Calculated properties

Crystal & Case & Theory & Remark & Binding energy against the free atom (positive if bound) [eV] \\
\hline
single Zn adatom on clean MgO(100) & unreacted with the surface & r2SCAN+rVV10 & this method missed its lab check & 0.30 \\
single Sb adatom on 1L-MoSe$_2$ & unreacted with the surface & HSE06+D3(BJ)//r2SCAN+rVV10 & the same calculation in r2SCAN+rVV10 missed its lab check & 0.49 \\
single Re adatom on the Mo(110) surface & unreacted with the surface & r2SCAN+rVV10 & this method missed its lab check & 6.51 \\
adsorbed Bi monomer on the p(2×2) buckled-dimer phase of clean Si(100) & unreacted with the surface & DFT (PBEsol) & the same calculation in r2SCAN+rVV10 missed its lab check & 2.88 \\